Computed values

beta-Li3PO4 [Pmn21] by DFT (r2SCAN) => electronic permittivity 2.44, lowest optical vibration 164 cm⁻¹, highest vibration at Γ, with the longitudinal shift 1138 cm⁻¹, polar coupling factor 1/ε∞ − 1/ε0 0.222
monoclinic AsSbSiZn [Cc, No. 9] by r²SCAN+rVV10 => net magnetic moment 0.00 μB/atom
Ca3AlSb3 [Pnma] by DFT (r2SCAN) => density 4.09 g/cm³, energy above competing phases -16 meV/atom, cohesive energy 3.52 eV/atom; vs observed: density 4.14 g/cm³ (orthorhombic, calculated from X-ray cell)
orthorhombic InK3P2 [Ibam, No. 72], temperature: 300 by Boltzmann equation in PET-MAD, on a structure that the potential relaxed and DFT didn't => mean lattice thermal conductivity at 300 K by the Boltzmann equation in a learned potential 0.83 W/(m K), lattice thermal conductivity in its best direction at 300 K by the Boltzmann equation in a learned potential 0.97 W/(m K), lattice thermal conductivity in its worst direction at 300 K by the Boltzmann equation in a learned potential 0.66 W/(m K), ratio of the best direction's lattice thermal conductivity to the worst's at 300 K by the Boltzmann equation in a learned potential 1.48, mean lattice thermal conductivity with one isotope of each element at 300 K by the Boltzmann equation in a learned potential 0.83 W/(m K), mean width of the phonons, as a share of their frequency, at 300 K by the Boltzmann equation in a learned potential 5.2 %